At the B3LYP-D4/C-PCM level, the second transition state for cleavage of the Ge–O bond in the GeO₂ cluster model Ge(OH)₃-OGe(OH)₃ by HF₂⁻ in water (no further explicit waters, etchant at 1 mol/L, associative path; at this point: Ge-O breaks and H transfer) (remark: the vibrations don't confirm a saddle) shows a d(Ge–O) for the bond to the leaving group of 2.542 Å and an absolute value of the imaginary frequency of 29 cm⁻¹. According to optB88-vdW on rev-vdW-DF2 geometries, an ordered monolayer of the thiol C11H24OS (R-SH → RS* + ½ H2, R = 11-hydroxyundecyl) on adsorbate-free Au(111) surface (molecular coverage 3.92 nm⁻², 2 per periodic cell) (remark: not checked against measurements; noisy by about 0.05 eV; without the herringbone reconstruction) has a WF of the uncoated surface of 5.51 eV. According to PBEsol ΔSCF on r2SCAN+rVV10 geometries, a C atom (bonded to 2 H, N and C; one of 2 alike) of intact adsorbed HNEt2 on Ru(0001) slab with an ordered (2×2) overlayer of O adatoms in threefold hcp positions (¼ monolayer) (coverage = 0.99/nm2) (remark: its lab check passed, but had no case like this) has a C 1s binding energy (referenced to the Fermi level, calibrated to one measured line) of 285.39 eV. According to HSE06, an Al–H defect pair (Al_Si–Hᵢ) in zircon (ZrSiO₄) (charge -1, spin 1/2, about C1 symmetry, nucleus: O with 1 Si at 1.61 Å and 2 Zr at 2.17 to 2.19 Å, 2.17 Å from the atom with the most spin) (remark: this charge is never the stable one) has an isotropic ¹⁷O hyperfine constant A_iso of 5.18 MHz, an A_dip(¹⁷O) (A∥ = A_iso + 2A_dip) of -2.08 MHz, an integrated spin magnetization in the atom's Voronoi volume of 0.043 electrons, a l = 0 projected spin population in the atom's PAW sphere of -0.001 electrons and an integrated p spin density inside the atomic PAW sphere of 0.003 electrons.